Relaxed structures from a DFT study of an O vacancy near the interface of orthorhombic HfO2(100) on amorphous SiO2

They can include metastable forms and reference structures, such as a clean host or a free molecule. Learned potentials proposed many of the starting structures, and made any amorphous part.

A periodic cell (Hf50O173Si37, charge +2), relaxed in HSE06:
260
Lattice="11.2608 0 0 0.0512 11.2991 0 0 0 25.829" pbc="T T T"
O 6.695 1.07 0.12
O 9.638 7.976 0.052
O 11.185 10.206 0.086
O 9.259 1.856 0.205
O 2.849 6.008 0.152
O 4.932 7.622 0.228
O 0.327 6.761 0.325
O 7.235 8.821 0.268
O 4.867 4.135 0.405
O 2.479 10.936 0.434
Hf 2.408 1.845 0.93
Hf 9.063 4.099 0.913
Hf 1.073 4.949 0.916
Hf 3.574 9.3 1.106
Hf 11.256 8.555 1.226
Hf 6.813 10.678 1.227
Hf 5.891 2.782 1.33
Hf 4.615 5.854 1.274
Hf 10.414 0.61 1.419
Hf 8.192 7.378 1.428
O 4.227 1.61 1.773
O 10.854 3.694 1.819
O 8.756 10.701 1.753
O 6.54 6.194 1.889
O 1.868 8.438 1.906
O 0.949 1.105 2.443
O 7.672 3.33 2.387
O 2.015 3.414 2.409
O 5.33 10.066 2.385
O 8.855 5.595 2.586
O 9.886 7.909 2.587
O 6.477 1.024 2.705
O 3.228 5.585 2.665
O 4.16 7.903 2.68
O 10.997 10.202 2.692
O 0.726 6.141 2.949
O 5.3 4.003 3.019
O 7.486 8.642 3.01
O 3.037 10.693 3.044
O 9.771 1.638 3.091
Hf 4.609 0.525 3.586
Hf 0.269 2.849 3.583
Hf 7.033 5.106 3.63
Hf 2.415 7.305 3.606
Hf 9.244 9.671 3.716
Hf 7.929 1.822 3.996
Hf 3.434 4.072 4
Hf 10.272 6.288 4.017
Hf 5.647 8.572 3.973
Hf 1.275 10.854 3.972
O 3.505 1.984 4.456
O 10.318 4.237 4.515
O 5.83 6.516 4.505
O 1.281 8.77 4.524
O 8.091 11.082 4.535
O 0.531 1.307 5.008
O 7.295 3.573 5.036
O 5.072 10.339 5.013
O 2.764 5.827 5.121
O 9.553 8.095 5.07
O 1.69 3.561 5.209
O 8.448 5.828 5.226
O 6.172 1.322 5.299
O 3.968 8.072 5.303
O 10.694 10.357 5.261
O 9.149 2.047 5.744
O 4.678 4.279 5.714
O 0.193 6.535 5.737
O 6.953 8.821 5.707
O 2.476 11.07 5.731
Hf 2.321 1.815 6.25
Hf 9.092 4.088 6.266
Hf 4.58 6.334 6.264
Hf 0.098 8.622 6.252
Hf 6.844 10.878 6.259
Hf 10.346 0.658 6.581
Hf 5.855 2.892 6.632
Hf 1.39 5.139 6.636
Hf 8.116 7.427 6.592
Hf 3.659 9.671 6.618
O 4.137 1.77 7.182
O 10.922 4.009 7.162
O 6.402 6.281 7.156
O 1.928 8.563 7.171
O 8.658 10.826 7.182
O 0.848 1.179 7.573
O 5.412 10.242 7.634
O 7.619 3.467 7.686
O 3.167 5.692 7.705
O 9.887 7.965 7.651
O 8.759 5.701 7.845
O 11.019 10.208 7.816
O 6.525 1.192 7.937
O 2.027 3.426 7.916
O 4.28 8.004 7.946
O 9.77 1.786 8.399
O 5.256 4.007 8.415
O 0.804 6.271 8.366
O 7.535 8.576 8.39
O 3.093 10.831 8.391
Hf 4.75 0.68 8.917
Hf 0.218 2.917 8.897
Hf 6.925 5.234 8.884
Hf 2.504 7.441 8.884
Hf 9.224 9.75 8.859
Hf 1.238 10.818 9.129
Hf 10.211 6.424 9.154
Hf 7.94 1.953 9.287
Hf 3.437 4.121 9.336
Hf 5.723 8.698 9.306
O 1.246 8.771 9.715
O 10.309 4.371 9.808
O 5.771 6.639 9.803
O 3.592 2.043 9.998
O 8.275 11.256 9.964
O 0.673 1.273 10.074
O 9.602 8.176 10.234
O 5.241 10.472 10.205
O 2.783 5.908 10.297
O 7.317 3.728 10.351
O 8.42 5.987 10.404
O 10.694 10.383 10.374
O 6.192 1.496 10.558
O 1.63 3.609 10.582
O 3.959 8.245 10.676
O 11.252 6.597 11.048
O 9.159 2.229 11.109
O 4.722 4.424 11.056
O 7.086 8.973 11.116
O 2.256 10.876 11.086
Hf 2.185 1.634 11.444
Hf 9.053 4.26 11.447
Hf 4.521 6.48 11.537
Hf 0.133 8.687 11.469
Hf 6.781 10.987 11.61
Hf 9.977 0.455 11.686
Hf 8.328 7.52 11.762
Hf 1.261 5.323 11.853
Hf 5.887 3.037 11.987
O 6.481 6.742 12.33
Hf 3.304 9.586 12.273
O 1.807 8.297 12.361
O 10.827 4.04 12.511
O 0.324 1.536 12.595
O 8.469 11.124 12.612
O 3.006 5.881 12.835
O 3.488 0.986 12.855
O 8.744 5.801 12.982
O 9.843 8.22 13.006
O 5.206 10.328 12.994
O 10.975 10.328 12.98
O 6.089 1.272 13.067
O 7.47 3.75 13.074
O 1.908 3.392 13.177
Si 0.314 2.927 13.386
O 4.573 7.649 13.43
O 4.549 3.451 13.511
Si 4.798 0.484 13.653
O 0.814 5.939 13.775
Si 6.037 7.197 13.865
Si 7.799 5.022 14.066
Si 10.357 9.344 14.129
O 2.744 9.967 14.167
Si 3.177 3.638 14.281
Si 2.281 6.251 14.331
O 7.016 8.293 14.54
O 6.451 5.789 14.611
O 11.059 2.726 14.855
O 2.922 4.979 15.141
O 0.351 9.019 15.095
O 9.119 9.642 15.153
O 4.704 0.612 15.285
O 2.787 2.398 15.279
O 2.469 7.554 15.266
Si 1.97 9.107 15.266
O 8.691 4.725 15.373
Si 8.066 8.572 15.776
Si 3.993 1.787 16.114
O 8.949 7.243 16.102
O 0.878 0.636 16.192
Si 11.148 1.916 16.238
O 4.889 3.071 16.435
O 9.623 1.506 16.593
Si 9.173 5.712 16.576
O 2.308 9.864 16.735
O 7.357 2.93 17.123
O 10.639 5.222 17.065
O 7.212 9.057 17.076
Si 1.859 0.007 17.299
O 0.539 2.896 17.328
O 3.305 1.122 17.566
Si 5.914 3.4 17.637
Si 8.632 2.139 17.718
O 8.347 5.472 17.915
Si 10.895 3.989 18.105
O 5.88 4.927 18.146
O 7.943 0.984 18.59
O 9.553 3.177 18.551
Si 6.835 8.849 18.665
O 1.288 0.21 18.765
O 5.33 2.393 18.77
Si 7.116 5.725 18.883
O 7.058 7.308 19.025
Si 3.98 1.667 19.202
O 5.29 9.039 19.159
O 0.434 4.383 19.407
O 7.774 9.848 19.532
O 10.067 11.219 19.584
O 1.222 6.87 19.67
O 0.535 9.344 19.813
Si 8.473 11.287 19.759
Si 0.334 10.918 19.909
O 4.337 0.321 19.952
O 3.106 2.591 20.185
O 7.336 5.092 20.335
Si 1.099 5.434 20.391
Si 1.442 8.227 20.509
O 2.993 8.674 20.457
Si 4.598 8.716 20.608
O 2.598 5.025 20.79
O 5.029 4.099 21.056
O 8.053 0.646 21.181
O 0.685 0.296 21.293
Si 3.48 3.795 21.29
O 5.155 7.38 21.328
Si 4.541 0.118 21.578
Si 6.502 4.492 21.579
O 0.194 5.534 21.718
O 4.99 9.875 21.677
O 7.275 3.143 22
O 0.847 8.038 22.004
O 3.143 0.452 22.247
O 5.686 1.07 22.185
Si 7.235 1.552 22.233
Si 1.579 0.594 22.589
O 6.349 5.593 22.758
Si 0.377 6.707 22.82
O 3.26 3.572 22.878
Si 5.429 6.929 22.87
O 1.283 2.073 23.159
O 4.052 6.668 23.645
O 7.945 1.348 23.678
O 10.285 6.797 23.68
O 6.192 8.092 23.732
O 1.284 10.796 23.721
O 1.578 6.37 23.816
Si 2.443 2.809 24.068
Si 2.809 6.99 24.663
O 3.281 1.73 24.904
Si 7.876 1.893 25.179
O 2.675 8.509 25.179
Si 5.874 8.628 25.214
Si 10.119 6.441 25.264
Si 1.176 11.034 25.29
O 1.848 3.576 25.424
O 10.618 4.792 25.48
O 7.418 3.398 25.561
O 5.213 10.063 25.581
O 0.598 1.21 25.761
O 8.582 5.888 25.818

A periodic cell (Hf50O173Si37, charge +1, net moment 1 μB), relaxed in HSE06:
260
Lattice="11.2608 0 0 0.0512 11.2991 0 0 0 25.829" pbc="T T T"
O 9.637 7.958 0.027
O 11.173 10.206 0.05
O 6.713 1.067 0.121
O 2.855 5.998 0.146
O 4.93 7.634 0.229
O 9.266 1.881 0.26
O 0.332 6.75 0.32
O 7.233 8.823 0.273
O 4.862 4.127 0.422
O 2.459 10.912 0.397
Hf 2.406 1.826 0.931
Hf 9.072 4.093 0.944
Hf 1.081 4.944 0.942
Hf 3.554 9.28 1.083
Hf 11.252 8.555 1.193
Hf 6.808 10.678 1.233
Hf 5.888 2.775 1.341
Hf 4.612 5.858 1.268
Hf 10.421 0.595 1.421
Hf 8.191 7.365 1.414
O 4.228 1.589 1.776
O 10.864 3.686 1.845
O 8.755 10.686 1.751
O 6.541 6.175 1.886
O 1.857 8.417 1.899
O 0.945 1.082 2.444
O 7.673 3.312 2.412
O 2.019 3.384 2.433
O 5.331 10.045 2.394
O 8.852 5.58 2.588
O 9.892 7.891 2.564
O 6.474 1.006 2.708
O 3.224 5.56 2.655
O 4.153 7.881 2.666
O 10.999 10.18 2.676
O 5.299 3.974 3.035
O 0.727 6.114 2.95
O 7.488 8.611 3.012
O 3.029 10.674 3.028
O 9.771 1.613 3.102
Hf 4.604 0.5 3.584
Hf 0.269 2.825 3.596
Hf 7.029 5.084 3.635
Hf 2.414 7.283 3.602
Hf 9.243 9.647 3.705
Hf 7.928 1.798 4.003
Hf 3.43 4.045 3.999
Hf 10.27 6.268 4.014
Hf 5.641 8.548 3.965
Hf 1.271 10.827 3.967
O 3.503 1.955 4.462
O 10.315 4.216 4.521
O 5.817 6.491 4.499
O 1.273 8.743 4.516
O 8.082 11.051 4.532
O 0.528 1.274 5.01
O 7.289 3.548 5.044
O 5.062 10.311 5.014
O 2.757 5.797 5.113
O 9.546 8.066 5.056
O 1.686 3.529 5.216
O 8.441 5.801 5.218
O 10.687 10.328 5.248
O 6.167 1.292 5.301
O 3.954 8.045 5.285
O 9.145 2.018 5.746
O 4.668 4.248 5.72
O 0.19 6.505 5.733
O 6.938 8.789 5.702
O 2.471 11.036 5.724
Hf 0.091 8.591 6.248
Hf 2.314 1.782 6.254
Hf 9.084 4.061 6.268
Hf 4.566 6.308 6.263
Hf 6.833 10.846 6.26
Hf 10.338 0.623 6.58
Hf 5.844 2.859 6.636
Hf 1.383 5.106 6.639
Hf 8.1 7.393 6.586
Hf 3.651 9.638 6.615
O 6.393 6.233 7.144
O 4.125 1.733 7.191
O 10.916 3.971 7.164
O 1.924 8.527 7.161
O 8.648 10.791 7.174
O 0.839 1.139 7.567
O 9.875 7.924 7.63
O 5.403 10.206 7.639
O 7.61 3.424 7.683
O 3.159 5.654 7.698
O 8.747 5.658 7.828
O 11.009 10.169 7.8
O 6.512 1.15 7.938
O 2.02 3.384 7.921
O 4.277 7.96 7.921
O 9.763 1.739 8.401
O 5.242 3.955 8.417
O 0.797 6.231 8.358
O 7.518 8.535 8.377
O 3.083 10.791 8.387
Hf 9.212 9.707 8.85
Hf 4.739 0.642 8.928
Hf 0.213 2.866 8.903
Hf 6.91 5.187 8.881
Hf 2.505 7.403 8.884
Hf 10.203 6.371 9.137
Hf 1.228 10.768 9.131
Hf 7.928 1.905 9.291
Hf 5.704 8.664 9.308
Hf 3.428 4.062 9.352
O 1.212 8.717 9.685
O 10.297 4.318 9.799
O 5.76 6.6 9.79
O 3.589 1.987 10.04
O 8.268 11.208 9.967
O 0.68 1.225 10.065
O 9.58 8.116 10.196
O 5.204 10.433 10.219
O 7.301 3.677 10.34
O 2.763 5.852 10.279
O 8.401 5.922 10.372
O 10.676 10.329 10.351
O 6.184 1.445 10.562
O 1.627 3.545 10.592
O 3.928 8.2 10.635
O 4.719 4.389 11.049
O 11.229 6.536 11.033
O 9.131 2.177 11.106
O 7.048 8.936 11.09
O 2.221 10.804 11.086
Hf 9.028 4.206 11.443
Hf 0.116 8.625 11.446
Hf 2.166 1.546 11.483
Hf 4.479 6.442 11.523
Hf 6.724 10.943 11.639
Hf 9.926 0.385 11.667
Hf 8.273 7.459 11.708
Hf 1.231 5.248 11.832
Hf 5.854 2.982 12
O 6.437 6.717 12.314
O 1.798 8.221 12.304
Hf 3.287 9.543 12.328
O 10.814 3.96 12.467
O 0.272 1.452 12.568
O 8.424 11.074 12.614
O 2.987 5.784 12.815
O 3.431 0.809 12.906
O 9.746 8.169 12.925
O 10.929 10.25 12.941
O 8.696 5.746 12.953
O 6.034 1.215 13.063
O 7.433 3.7 13.08
O 5.204 10.269 13.062
O 1.876 3.232 13.216
Si 0.262 2.839 13.374
O 4.527 7.624 13.386
O 4.472 3.311 13.471
Si 4.775 0.43 13.742
O 0.787 5.796 13.754
Si 5.987 7.169 13.85
Si 7.753 4.988 14.061
Si 10.268 9.262 14.06
O 2.671 9.812 14.188
Si 3.144 3.455 14.335
Si 2.257 6.084 14.313
O 6.385 5.745 14.57
O 6.947 8.255 14.559
O 10.924 2.669 14.807
O 0.255 8.74 14.92
O 2.897 4.834 15.13
O 9.062 9.614 15.096
O 2.447 7.382 15.229
Si 1.855 8.894 15.215
O 4.736 0.61 15.359
O 2.81 2.274 15.39
O 8.637 4.741 15.376
Si 8.023 8.553 15.77
O 0.511 0.42 16
O 8.934 7.24 16.064
Si 11.018 1.825 16.183
Si 4.043 1.764 16.298
O 4.966 3.107 16.418
O 9.483 1.55 16.609
Si 9.188 5.715 16.564
O 1.931 9.579 16.698
O 10.664 5.177 16.962
O 7.19 9.056 17.073
O 0.501 2.8 17.229
O 7.396 3.095 17.174
Si 0.737 10.578 17.177
Si 5.932 3.571 17.626
O 3.624 1.345 17.805
Si 8.605 2.238 17.779
Si 10.959 3.959 18.021
O 5.938 5.149 18.012
O 8.456 5.574 17.972
O 0.994 0.114 18.556
O 9.616 3.22 18.58
O 7.908 1.107 18.671
Si 6.803 8.904 18.67
O 5.464 2.763 18.937
Si 7.164 5.819 18.87
O 7.117 7.395 19.093
O 5.251 9.062 19.153
Si 4.186 1.839 19.265
O 0.569 4.434 19.259
O 7.693 9.946 19.519
O 1.241 6.939 19.68
Si 8.332 0.07 19.82
O 9.97 11.251 19.784
Si 0.269 10.972 19.913
O 0.464 9.387 19.983
O 4.688 0.556 20.081
O 3.21 2.643 20.297
O 7.333 5.108 20.297
Si 1.115 5.468 20.334
O 2.975 8.767 20.506
Si 1.44 8.273 20.568
Si 4.584 8.795 20.624
O 2.583 5.079 20.842
O 0.775 0.443 21.198
O 7.911 0.688 21.239
O 5.016 4.288 21.161
O 5.129 7.444 21.334
Si 3.493 3.871 21.354
Si 6.526 4.579 21.587
O 0.158 5.53 21.64
Si 4.63 0.207 21.664
O 5.021 9.939 21.688
O 7.241 3.209 22.048
O 0.897 7.996 22.07
O 3.173 0.472 22.247
Si 7.208 1.625 22.328
Si 1.611 0.654 22.543
O 5.686 1.105 22.493
O 6.45 5.712 22.751
Si 0.388 6.638 22.803
Si 5.441 6.98 22.858
O 3.281 3.646 22.951
O 1.314 2.116 23.164
O 4.076 6.661 23.645
O 8.047 1.435 23.708
O 10.3 6.729 23.673
O 6.174 8.157 23.729
O 1.256 10.85 23.666
O 1.586 6.271 23.806
Si 2.465 2.832 24.091
Si 2.804 6.952 24.636
O 3.287 1.731 24.919
Si 7.897 1.914 25.215
O 2.655 8.473 25.157
Si 5.869 8.648 25.218
Si 1.158 11.044 25.244
Si 10.128 6.413 25.261
O 1.858 3.562 25.469
O 10.626 4.769 25.509
O 7.412 3.407 25.607
O 5.204 10.077 25.601
O 0.589 1.209 25.76
O 8.59 5.869 25.822

A periodic cell (Hf50O173Si37), relaxed in HSE06:
260
Lattice="11.2608 0 0 0.0512 11.2991 0 0 0 25.829" pbc="T T T"
O 11.15 10.221 0.027
O 2.868 6.005 0.131
O 6.706 1.077 0.159
O 4.93 7.649 0.211
O 9.268 1.909 0.287
O 0.338 6.762 0.306
O 7.233 8.85 0.264
O 4.861 4.147 0.424
O 2.425 10.912 0.363
Hf 2.389 1.827 0.932
Hf 9.07 4.117 0.944
Hf 1.086 4.953 0.937
Hf 3.535 9.3 1.079
Hf 11.246 8.57 1.177
Hf 4.609 5.88 1.274
Hf 6.801 10.683 1.265
Hf 10.417 0.609 1.426
Hf 5.873 2.794 1.356
Hf 8.19 7.378 1.393
O 4.213 1.603 1.774
O 10.86 3.707 1.837
O 8.752 10.713 1.751
O 6.545 6.19 1.871
O 1.846 8.427 1.886
O 0.936 1.095 2.435
O 7.666 3.326 2.416
O 2.008 3.394 2.419
O 5.305 10.056 2.398
O 9.881 7.907 2.542
O 3.206 5.568 2.643
O 8.849 5.595 2.569
O 4.144 7.882 2.638
O 6.453 1.019 2.726
O 10.992 10.19 2.664
O 0.716 6.125 2.935
O 5.29 3.997 3.033
O 7.474 8.647 2.976
O 3.008 10.688 3.004
O 9.765 1.628 3.104
Hf 4.582 0.513 3.592
Hf 0.257 2.842 3.599
Hf 7.027 5.099 3.637
Hf 2.409 7.297 3.601
Hf 9.236 9.661 3.702
Hf 7.918 1.812 4.014
Hf 3.418 4.061 4.004
Hf 10.264 6.28 4.007
Hf 5.629 8.56 3.956
Hf 1.255 10.838 3.97
O 3.486 1.972 4.453
O 10.302 4.228 4.514
O 5.804 6.505 4.476
O 1.253 8.756 4.499
O 8.073 11.063 4.524
O 0.512 1.289 5.005
O 7.275 3.564 5.049
O 9.533 8.079 5.038
O 5.047 10.324 5.007
O 2.742 5.809 5.103
O 1.67 3.542 5.206
O 8.435 5.812 5.197
O 3.93 8.057 5.242
O 10.676 10.343 5.244
O 6.163 1.302 5.312
O 9.13 2.031 5.749
O 4.653 4.256 5.714
O 0.176 6.518 5.715
O 6.925 8.8 5.67
O 2.461 11.054 5.703
Hf 2.293 1.799 6.257
Hf 9.068 4.078 6.279
Hf 4.552 6.326 6.263
Hf 0.073 8.602 6.251
Hf 6.825 10.856 6.263
Hf 10.319 0.635 6.596
Hf 1.358 5.119 6.647
Hf 8.082 7.405 6.581
Hf 3.635 9.647 6.598
Hf 5.833 2.876 6.652
O 6.394 6.216 7.108
O 1.909 8.536 7.132
O 4.11 1.747 7.175
O 10.896 3.971 7.162
O 8.637 10.799 7.163
O 0.826 1.143 7.569
O 9.86 7.939 7.622
O 5.389 10.214 7.627
O 7.607 3.438 7.704
O 3.141 5.653 7.676
O 8.743 5.675 7.815
O 4.259 7.955 7.843
O 10.995 10.181 7.8
O 1.985 3.387 7.911
O 6.498 1.166 7.951
O 0.767 6.25 8.335
O 7.497 8.542 8.321
O 9.741 1.748 8.417
O 5.237 3.949 8.418
O 3.069 10.79 8.36
Hf 4.722 0.65 8.929
Hf 0.186 2.877 8.924
Hf 6.918 5.206 8.892
Hf 2.499 7.408 8.863
Hf 9.191 9.708 8.857
Hf 1.222 10.781 9.133
Hf 10.171 6.4 9.164
Hf 7.9 1.928 9.335
Hf 3.415 4.028 9.341
Hf 5.676 8.682 9.276
O 5.676 6.587 9.68
O 1.209 8.734 9.651
O 10.277 4.337 9.814
O 3.525 1.96 9.977
O 8.253 11.229 9.954
O 0.653 1.223 10.074
O 2.725 5.825 10.242
O 9.562 8.142 10.207
O 5.161 10.452 10.214
O 10.668 10.348 10.335
O 7.278 3.715 10.396
O 8.379 5.958 10.373
O 3.872 8.186 10.529
O 6.168 1.468 10.604
O 1.602 3.539 10.603
O 6.972 8.935 10.94
O 4.638 4.302 11.043
O 11.262 6.547 11.002
O 9.108 2.212 11.139
O 2.258 10.809 11.116
Hf 4.44 6.398 11.426
Hf 0.116 8.641 11.417
Hf 2.171 1.545 11.489
Hf 9.014 4.273 11.477
Hf 6.699 10.937 11.645
Hf 9.931 0.412 11.652
Hf 1.232 5.262 11.838
Hf 8.19 7.543 11.81
Hf 5.906 3.063 12.095
O 6.354 6.347 12.147
O 1.8 8.214 12.296
Hf 3.31 9.474 12.351
O 10.821 3.984 12.493
O 0.287 1.482 12.567
O 8.425 11.056 12.574
O 3.003 5.808 12.817
O 9.844 8.177 12.843
O 10.947 10.295 12.909
O 3.448 0.99 12.958
O 8.768 5.803 12.958
O 6.071 1.274 13.099
O 5.159 10.365 13.06
O 1.903 3.271 13.239
O 7.47 3.81 13.225
O 4.6 7.725 13.163
Si 0.291 2.863 13.381
O 7.269 8.258 13.517
O 4.54 3.414 13.564
Si 6.086 7.215 13.56
Si 4.78 0.521 13.761
O 0.801 5.826 13.762
Si 10.289 9.261 13.986
Si 7.825 5.167 14.138
O 2.696 9.828 14.233
Si 2.273 6.112 14.311
Si 3.166 3.502 14.36
O 6.478 6.003 14.604
O 11.012 2.652 14.834
O 0.293 8.665 14.775
O 9.195 9.566 15.139
O 2.896 4.875 15.154
O 2.515 7.412 15.214
Si 1.838 8.891 15.214
O 4.765 0.678 15.389
O 2.867 2.35 15.459
O 8.717 5.063 15.48
O 0.238 0.196 15.893
Si 11.01 1.708 16.143
Si 4.101 1.827 16.354
O 9.451 1.592 16.535
O 5.066 3.135 16.542
O 9.658 7.374 16.564
Si 9.461 5.779 16.745
Si 9.398 8.993 16.675
O 1.616 9.462 16.742
O 10.826 4.958 17.046
Si 0.249 10.313 17.059
O 0.571 2.549 17.256
O 7.483 2.997 17.39
O 7.976 9.187 17.525
Si 6.033 3.553 17.767
O 3.652 1.396 17.859
Si 8.716 2.108 17.864
Si 11.099 3.733 18.083
O 8.659 5.529 18.112
O 6.119 5.128 18.154
O 0.375 11.246 18.406
O 8.244 0.809 18.681
O 9.756 3.035 18.693
Si 7.12 8.882 18.901
Si 7.365 5.773 19.008
O 5.531 2.733 19.061
O 5.485 8.985 19.112
Si 4.221 1.838 19.33
O 0.727 4.222 19.315
O 7.356 7.346 19.284
O 1.266 6.807 19.612
O 0.641 9.294 19.891
O 7.684 9.918 20.005
Si 0.237 10.835 19.963
Si 8.42 0.017 20.068
O 4.669 0.515 20.11
Si 1.162 5.364 20.337
O 3.112 8.598 20.338
O 3.282 2.651 20.386
O 7.475 5.037 20.438
O 9.983 10.976 20.426
Si 1.569 8.144 20.474
Si 4.71 8.725 20.536
O 2.627 5.085 20.918
O 1.038 0.389 21.028
O 7.91 0.994 21.211
O 5.071 4.371 21.2
O 5.239 7.403 21.309
Si 3.567 3.897 21.418
O 0.173 5.477 21.621
O 5.039 9.87 21.638
Si 4.662 0.136 21.685
Si 6.567 4.626 21.707
O 1.025 7.91 21.988
O 7.157 3.271 22.328
O 3.242 0.38 22.351
Si 7.181 1.675 22.436
Si 1.671 0.63 22.491
O 5.711 1.023 22.533
O 6.495 5.777 22.844
Si 0.436 6.603 22.767
Si 5.468 7.03 22.868
O 3.362 3.654 23.01
O 1.385 2.113 23.08
O 4.078 6.713 23.61
O 10.349 6.746 23.641
O 1.186 10.882 23.619
O 6.164 8.236 23.721
O 8.055 1.38 23.77
O 1.609 6.239 23.799
Si 2.485 2.821 24.089
Si 2.813 6.96 24.623
O 3.28 1.714 24.927
O 2.644 8.479 25.14
Si 10.143 6.426 25.234
Si 5.861 8.686 25.223
Si 1.124 11.064 25.209
Si 7.895 1.916 25.259
O 1.853 3.558 25.452
O 10.63 4.781 25.494
O 7.406 3.414 25.614
O 5.191 10.105 25.619
O 0.57 1.228 25.738
O 8.598 5.884 25.795
O 9.641 7.968 25.825
